ZrMoP (space group Pnma) by r2SCAN meta-GGA → imaginary dielectric function ε2 (interband only) at 3 eV 20, imaginary dielectric function ε2 (interband only) at 5 eV 11
Fe5Rh2Pt (space group I4/mmm) by r2SCAN meta-GGA → imaginary dielectric function ε2 (interband only) at 0.5 eV 57, imaginary dielectric function ε2 (interband only) at 0.75 eV 56, imaginary dielectric function ε2 (interband only) at 1 eV 39, imaginary dielectric function ε2 (interband only) at 1.25 eV 28, imaginary dielectric function ε2 (interband only) at 1.5 eV 23, imaginary dielectric function ε2 (interband only) at 2 eV 20
Sc3Pd2Zn9 (space group Immm) by r2SCAN meta-GGA → imaginary dielectric function ε2 (interband only) at 0.5 eV 84, imaginary dielectric function ε2 (interband only) at 0.75 eV 58, imaginary dielectric function ε2 (interband only) at 1 eV 51, imaginary dielectric function ε2 (interband only) at 1.25 eV 36, imaginary dielectric function ε2 (interband only) at 1.5 eV 25, imaginary dielectric function ε2 (interband only) at 2 eV 16
LiAcSi (space group P6_3/mmc) by r2SCAN meta-GGA → imaginary dielectric function ε2 (interband only) at 0.5 eV 13, imaginary dielectric function ε2 (interband only) at 0.75 eV 17, imaginary dielectric function ε2 (interband only) at 1 eV 13, imaginary dielectric function ε2 (interband only) at 1.25 eV 15, imaginary dielectric function ε2 (interband only) at 1.5 eV 19, imaginary dielectric function ε2 (interband only) at 2 eV 19
Ca4Pt2N (space group I4/mmm) by r2SCAN meta-GGA → imaginary dielectric function ε2 (interband only) at 3 eV 7.9, imaginary dielectric function ε2 (interband only) at 5 eV 4.0
Mg6Au2Al (space group Immm) by r2SCAN meta-GGA → imaginary dielectric function ε2 (interband only) at 3 eV 5.4, imaginary dielectric function ε2 (interband only) at 5 eV 1.7
Hf3MnCo2 (space group P4/mmm) by r2SCAN meta-GGA → imaginary dielectric function ε2 (interband only) at 0.5 eV 30, imaginary dielectric function ε2 (interband only) at 0.75 eV 23, imaginary dielectric function ε2 (interband only) at 1 eV 20, imaginary dielectric function ε2 (interband only) at 1.25 eV 17, imaginary dielectric function ε2 (interband only) at 1.5 eV 19, imaginary dielectric function ε2 (interband only) at 2 eV 17
Au6InO8Cl (space group Fm-3m) by r2SCAN meta-GGA → imaginary dielectric function ε2 (interband only) at 3 eV 7.9, imaginary dielectric function ε2 (interband only) at 5 eV 4.1
Sn4Sb2TeSe (space group Fmm2) by r²SCAN+rVV10 → imaginary dielectric function ε2 (interband only) at 3 eV 12, imaginary dielectric function ε2 (interband only) at 5 eV 3.2
Ba2PdPt3Bi4 (space group P-4m2) by r²SCAN+rVV10 → imaginary dielectric function ε2 (interband only) at 0.5 eV 64, imaginary dielectric function ε2 (interband only) at 0.75 eV 35, imaginary dielectric function ε2 (interband only) at 1 eV 22, imaginary dielectric function ε2 (interband only) at 1.25 eV 22, imaginary dielectric function ε2 (interband only) at 1.5 eV 15, imaginary dielectric function ε2 (interband only) at 2 eV 9.7
Ni2AgGa2 (space group P4/mbm) by r2SCAN meta-GGA → imaginary dielectric function ε2 (interband only) at 0.5 eV 29, imaginary dielectric function ε2 (interband only) at 0.75 eV 26, imaginary dielectric function ε2 (interband only) at 1 eV 22, imaginary dielectric function ε2 (interband only) at 1.25 eV 19, imaginary dielectric function ε2 (interband only) at 1.5 eV 18, imaginary dielectric function ε2 (interband only) at 2 eV 16
LaMg11Ag (space group C2/m) by r2SCAN meta-GGA → imaginary dielectric function ε2 (interband only) at 3 eV 8.5, imaginary dielectric function ε2 (interband only) at 5 eV 1.5
Mg8Pd2Au (space group C2/m) by r2SCAN meta-GGA → imaginary dielectric function ε2 (interband only) at 3 eV 6.0, imaginary dielectric function ε2 (interband only) at 5 eV 2.3
YZn11Ga (space group C2/m) by r2SCAN meta-GGA → imaginary dielectric function ε2 (interband only) at 0.5 eV 53, imaginary dielectric function ε2 (interband only) at 0.75 eV 41, imaginary dielectric function ε2 (interband only) at 1 eV 42, imaginary dielectric function ε2 (interband only) at 1.25 eV 40, imaginary dielectric function ε2 (interband only) at 1.5 eV 43, imaginary dielectric function ε2 (interband only) at 2 eV 45
MgRh2Ge2 (space group I4/mmm) by r2SCAN meta-GGA → imaginary dielectric function ε2 (interband only) at 3 eV 11, imaginary dielectric function ε2 (interband only) at 5 eV 8.2
RuRh3 (space group P4/mmm) by r2SCAN meta-GGA → imaginary dielectric function ε2 (interband only) at 3 eV 18, imaginary dielectric function ε2 (interband only) at 5 eV 3.8